DFT results

formula & symmetry & method & ΔEf [eV per atom] \\
\hline
ordered Na₀.₅Li₁.₅Te & Pmn2₁, No. 31 & r²SCAN & -1.2 \\